Simulation summary

surface reaction SiI3OCH(CH2N(CH3)2)(CH3)(ads) → dmap(ads) + SiI3(ads) on Ni/Si-terminated NiSi(111), dmap: 1-dimethylamino-2-propoxide by r2SCAN+rVV10//rev-vdW-DF2 (remark: not checked against measurements) => reaction energy relative to isolated adsorbed species, without coadsorbate interactions -1.24 eV
a-Si3N4 with 4.3 NH2/nm² and 4.3 NH/nm², reaction NH2* + PhSH → SPh* + NH3 (PhSH = benzenethiol), lateral cell area: 1.16 nm² by optB88-vdW//r2SCAN+rVV10 (remark: not checked against measurements; its edge-sharing tetrahedra may be unusually reactive; one patch of a glass that a learned potential made; the slab has a lower form) => reaction energy from the separated reactants to the adsorbed products -0.46 eV, overall energy change of reaction from isolated reactants to isolated products -0.26 eV, energy required to desorb the gaseous product 0.20 eV
CH3O* → HCHO* + H* on Co(0001) by rev-vdW-DF2 (remark: not checked against measurements) => reaction energy relative to isolated adsorbed species, without coadsorbate interactions 0.34 eV
amorphous SiOCN with 11 at.% H (Si40O40N18C10H14 model), reaction Si-O + H2O → Si-OH + H-O of one molecule with one Si-O bond, for one 1.68 Å Si–O bond selected for low transition-state energy, attacked Si coordinated by 2 O and 2 C, leaving O by 2 Si, Si–O–Si angle 133° by rev-vdW-DF2 on r2SCAN+rVV10 geometries (remark: the same calculation in r2SCAN+rVV10 missed its lab check on reaction energies; the glass is a bond-switching model; the attacked bond doesn't fully break) => reaction energy ΔE referenced to the isolated molecule and the bare glass, negative if favorable 0.36 eV